Simulation summary

Q: What does VASP (RPBE) give for the Pt overlayer on Pd/Re(0001) held at 150 °C?
A: The lowest ΔE for place exchange with the second layer is -0.10 eV, the desorption temperature T_des is 388 K and the coverage of CO is 0.25 ML.

Task: estimate the DFT code (PBE) result for Pt/Pd/Au(111) (ε = −2%, T = 300 °C, p = 100 Pa).
Answer: lowest ΔE for place exchange with the second layer 0.12 eV, O + H barrier height 1.30 eV, barrier height for OH + H 0.45 eV and base-10 logarithm of the cleaning time in seconds -2.08

Q: What does our DFT code (PBE) give for Pd/Pt(111) at +2% strain, 240 °C?
A: The lowest ΔE for place exchange with the second layer is -0.03 eV, the adsorption energy per adsorbed CO is -1.89 eV, the metal–CO stretching wavenumber at the top site is 465 cm^-1 and the C–O stretch frequency of on-top CO is 2058 cm^-1.

Task: estimate the VASP (RPBE) result for Ru(0001)-supported Pt3Ag with an interlayer of Co (200 °C).
Answer: lowest ΔE for place exchange with the second layer 0.46 eV, metal–CO stretching wavenumber at the top site 441 cm^-1, C–O stretch frequency of on-top CO 2053 cm^-1, desorption temperature T_des 232 K and coverage of CO 0.00 ML

Q: What does our DFT code (PBE) give for Ni3Al/Ni(111), 150 °C?
A: The lowest ΔE for place exchange with the second layer is -0.03 eV, the adsorption energy per adsorbed CO is -1.95 eV, the C–O stretch frequency of on-top CO is 2036 cm^-1 and the coverage of CO is 0.50 ML.

Task: estimate the RPBE result for −2% strained Rh/Ru(0001).
Answer: lowest ΔE for place exchange with the second layer 0.37 eV and deviation of OH above the scaling line -0.02 eV

Q: What does VASP (RPBE) give for the Cu/Ru(0001) surface (T = 80 °C, p = 100 Pa)?
A: The lowest ΔE for place exchange with the second layer is 1.32 eV, the O + H barrier height is 1.01 eV and the base-10 logarithm of the cleaning time in seconds is 3.10.

Q: What does RPBE give for the Cu(111) surface at a temperature of 400 °C and a pressure of 10000 Pa?
A: The lowest ΔE for place exchange with the second layer is 0.00 eV and the O + H barrier height is 1.06 eV.

Task: estimate the VASP (RPBE) result for Os(0001), 50 °C, 1000 Pa.
Answer: lowest ΔE for place exchange with the second layer 0.00 eV, O + H barrier height 1.48 eV, barrier height for OH + H 0.95 eV and base-10 logarithm of the cleaning time in seconds 8.99

Q: What does RPBE give for a layer of Pd3Zn on the (111) face of rhodium (strain −1%, temperature 285 °C)?
A: The lowest ΔE for place exchange with the second layer is 0.51 eV and the adsorption energy per adsorbed CO is -1.27 eV.

Q: What does VASP (RPBE) give for Pt/Ru(0001) under −1% strain at 400 °C and 10000 Pa?
A: The lowest ΔE for place exchange with the second layer is 0.53 eV, the O + H barrier height is 0.96 eV, the barrier height for OH + H is 0.57 eV and the base-10 logarithm of the cleaning time in seconds is -3.87.

Q: What does our DFT code (PBE) give for Rh3Au-covered osmium (0001) strained by −1.5% and held at 150 °C under 10000 Pa?
A: The lowest ΔE for place exchange with the second layer is 0.79 eV, the O + H barrier height is 1.15 eV and the base-10 logarithm of the cleaning time in seconds is -0.67.

Q: What does VASP (RPBE) give for Pd supported on Co-covered Ru(0001) at 190°C under an external strain of −0.2%?
A: The lowest ΔE for place exchange with the second layer is 0.53 eV, the adsorption energy per adsorbed CO is -0.834 eV, the metal–CO stretching wavenumber at the top site is 383 cm^-1 and the C–O stretch frequency of on-top CO is 2054 cm^-1.

Q: What does our DFT code (PBE) give for a layer of Pt3Sn on the (0001) face of ruthenium (strain +2%, temperature 200 °C)?
A: The lowest ΔE for place exchange with the second layer is 1.02 eV, the metal–CO stretching wavenumber at the top site is 457 cm^-1, the C–O stretch frequency of on-top CO is 2058 cm^-1, the desorption temperature T_des is 268 K and the coverage of CO is 0.005 ML.

Q: What does RPBE give for the Pd3Rh overlayer on Ir-covered Ru(0001) (strain +2%)?
A: The lowest ΔE for place exchange with the second layer is 0.29 eV and the deviation of OH above the scaling line is -0.13 eV.

Task: estimate the DFT code (PBE) result for a layer of Pt3Au on the (0001) face of ruthenium (strain +1.5%, temperature 120 °C).
Answer: lowest ΔE for place exchange with the second layer 1.00 eV, desorption temperature T_des 374 K and coverage of CO 0.26 ML

Task: estimate the RPBE result for the Pt/Rh(111) surface (T = 160 °C, p = 100 Pa).
Answer: lowest ΔE for place exchange with the second layer 0.44 eV, O + H barrier height 0.83 eV and barrier height for OH + H 0.23 eV

Q: What does VASP (RPBE) give for Pt3Ge/Re/Ru(0001) under −1.5% strain at 250 °C?
A: The lowest ΔE for place exchange with the second layer is 1.45 eV, the adsorption energy per adsorbed CO is -0.700 eV, the metal–CO stretching wavenumber at the top site is 456 cm^-1 and the C–O stretch frequency of on-top CO is 2072 cm^-1.

Q: What does VASP (RPBE) give for Pd supported on Os-covered Ru(0001) at 190°C under an external strain of −0.2%?
A: The lowest ΔE for place exchange with the second layer is 1.18 eV, the adsorption energy per adsorbed CO is -1.11 eV, the metal–CO stretching wavenumber at the top site is 428 cm^-1 and the C–O stretch frequency of on-top CO is 2063 cm^-1.

Task: estimate the DFT code (PBE) result for Ir/Ru(0001) with an interlayer of Re (80 °C, 100 Pa).
Answer: lowest ΔE for place exchange with the second layer 0.91 eV, O + H barrier height 0.85 eV and base-10 logarithm of the cleaning time in seconds 1.88

Task: estimate the DFT code (PBE) result for Ru3Au-covered ruthenium (0001) strained by −1% and held at 150 °C under 100 Pa.
Answer: lowest ΔE for place exchange with the second layer 2.07 eV, barrier height for OH + H 1.19 eV and base-10 logarithm of the cleaning time in seconds 5.30

Task: estimate the RPBE result for Pt3Ge/Ru(0001) at −2% strain, 150 °C.
Answer: lowest ΔE for place exchange with the second layer 1.15 eV

Q: What does VASP (RPBE) give for Cu supported on Pd-covered Ru(0001) at 190°C under an external strain of −0.2%?
A: The lowest ΔE for place exchange with the second layer is -0.22 eV, the adsorption energy per adsorbed CO is -0.529 eV, the metal–CO stretching wavenumber at the top site is 380 cm^-1 and the C–O stretch frequency of on-top CO is 2054 cm^-1.

Task: estimate the VASP (RPBE) result for Pd3Au/Pt(111), 250 °C.
Answer: lowest ΔE for place exchange with the second layer 0.05 eV, adsorption energy per adsorbed CO -1.39 eV, metal–CO stretching wavenumber at the top site 436 cm^-1 and C–O stretch frequency of on-top CO 2067 cm^-1

Q: What does RPBE give for Ir3Ru/Ru(0001) at 160 °C and 10000 Pa?
A: The lowest ΔE for place exchange with the second layer is 0.26 eV and the O + H barrier height is 1.12 eV.

Q: What does our DFT code (PBE) give for Rh/Ir(111) under −0.3% strain at 100 °C and 100 Pa?
A: The lowest ΔE for place exchange with the second layer is -0.02 eV, the O + H barrier height is 1.04 eV, the barrier height for OH + H is 0.80 eV and the base-10 logarithm of the cleaning time in seconds is 0.23.

Task: estimate the VASP (RPBE) result for Pt/Ir(111) at 150 °C.
Answer: lowest ΔE for place exchange with the second layer 0.46 eV, desorption temperature T_des 310 K and coverage of CO 0.23 ML

Q: What does our DFT code (PBE) give for Pt3Ru on Ru(0001) with an applied strain of +2%?
A: The lowest ΔE for place exchange with the second layer is 0.74 eV, the deviation of OH above the scaling line is -0.18 eV, the oxygen reduction overpotential is 1.32 V and the hydrogen overvoltage is 0.13 V.

Q: What does RPBE give for the Au3Pd overlayer on Pd/Pt(111) (strain +1.5%, 400 °C, 10000 Pa)?
A: The lowest ΔE for place exchange with the second layer is 0.31 eV, the O + H barrier height is 0.72 eV and the barrier height for OH + H is 0.52 eV.

Task: estimate the RPBE result for a layer of gold on the (111) face of platinum.
Answer: lowest ΔE for place exchange with the second layer 0.32 eV, deviation of OH above the scaling line 0.06 eV and dissolution potential 1.60 V

Task: estimate the VASP (RPBE) result for Cu supported on Co-covered Ru(0001) at 190°C under an external strain of −0.2%.
Answer: lowest ΔE for place exchange with the second layer 0.70 eV, adsorption energy per adsorbed CO -0.567 eV, metal–CO stretching wavenumber at the top site 372 cm^-1 and C–O stretch frequency of on-top CO 2050 cm^-1

Task: estimate the RPBE result for a layer of Cu3Pt on the (111) face of copper (strain −2%, temperature 150 °C).
Answer: lowest ΔE for place exchange with the second layer 0.13 eV and adsorption energy per adsorbed CO -1.10 eV